Calculated properties

AsH₃ on the Ru(0001) surface covered by one monolayer of H occupying fcc threefold hollows, coverage 0.99 per nm², intact | RPBE (remark: not checked against measurements) | adsorption energy (negative if bound) 0.32 eV
amorphous InGaZnO₄ with a low mass density of 5.53 g cm⁻³, O atom (of a hydroxyl; neighbours Ga at 1.95 Å (which has 4 O), Zn at 2.19 Å (4 O), In at 2.39 Å (6 O); H at 0.972 Å; 0.97 Å from the defect) at interstitial H (charge -1; as a hydroxyl; nearest metals In at 2.5 Å, Ga at 2.5 Å, Ga at 2.6 Å, Zn at 2.6 Å and In at 3.1 Å) | r²SCAN ΔSCF (remark: a learned potential made the glass; metals trap two of the electrons, and in HSE06 such forms are almost never as stable as charge +1; includes a lasting rearrangement of the glass; without the cell's charged background, about 0.2 eV higher per unit of positive charge) | core-level O 1s binding-energy shift (relative to its element's mean in the defect-free film) 1.80 eV
gaseous W(CO)4(NH3), name: amminetetracarbonyltungsten | ωB97X-D3(BJ) | Hirshfeld charge on the W atom 0.13 e | least positive Hirshfeld charge on one carbonyl ligand -0.16 e | most positive Hirshfeld charge on one carbonyl ligand -0.07 e | Hirshfeld charge on the ammine ligand 0.30 e
OH-terminated amorphous SiO₂ (4.1 OH nm⁻²), tetraisopropoxohafnium adsorbed on a full inhibitor layer of (dimethylamino)trimethylsilane (bound by SiMe3(NMe2) + H* → SiC3H9* + C2H7N; 2.8 per nm²), less one molecule per cell,, 1.45 nm² cell, gas at 10 Pa | transition-state theory on optB88-vdW//r²SCAN+rVV10 (remark: not checked against measurements; crowded by its periodic images; one patch of a glass that a learned potential made; the slab has a lower form; with estimated vibrations) | log10 of the equilibrium fractional coverage by the intact molecule, ignoring reactions (250 °C) -4.5
monoclinic HfO₂, Tiᵢ, net spin 1 μB at charge +3 and 0 μB at charge +2 | DFT-HSE06 (remark: the spin is unsure; the host also self-traps holes; such energies were too low in their lab check) | vertical emission energy if radiative (hole capture at charge +2) 2.27 eV | vertical photoionization energy (hole release from charge +3) 4.17 eV
Si(100)-(2×1), with one H on each dimer atom, after replacing 3.4 H per nm² by Br, 1.18 nm² cell | r²SCAN+rVV10 | number of broken back bonds in the cell 0.0
Σ11 (441)/(-2-25)[1-10] asymmetric tilt grain boundary in bcc Mo | DFT-PBEsol (remark: the same calculation in r2SCAN missed its lab check) | grain boundary energy 2.133 J/m²
a-In–Ga–Zn–O with cation ratio In:Ga:Zn = 4:2:3, O atom (neighbours In at 2.10 Å (which has 5 O), In at 2.18 Å (5 O), In at 2.18 Å (5 O), In at 2.52 Å (6 O); 2.43 Å from the defect) at an O vacancy holding two H (charge 0; as two H on metals; the missing O was bonded to 3 In; nearest metals In at 1.9 Å, In at 2.2 Å, In at 2.3 Å, Zn at 2.9 Å and Zn at 3.2 Å) | LAK on r²SCAN geometries (remark: such values missed their lab check; a learned potential made the glass) | quadrupole coupling C_Q of ¹⁷O 2.14 MHz | field-gradient asymmetry η 0.70